With r2SCAN+rVV10, we obtain for trigonal Bi2AgLiSe4 [P-3m1] a crystal density of 7.20 g/cc, a ΔE vs. competing phases of 28 meV/atom and an E_coh of 3.14 eV/atom.
Calculations on tetragonal Cu5La4Sb8 [P4mm] with r2SCAN yield a crystal density of 7.45 g/cc, a ΔE vs. competing phases of 25 meV/atom, an E_coh of 4.03 eV/atom and an electronic DOS g(E_F) of 0.20 per eV per atom.
With r2SCAN+rVV10, we obtain for SiAsH [I-4] a crystal density of 3.24 g/cc, a ΔE vs. competing phases of 82 meV/atom and an E_coh of 3.40 eV/atom.
With r2SCAN+D4, we obtain for tetragonal monosilane [I-42m] a crystal density of 0.82 g/cc.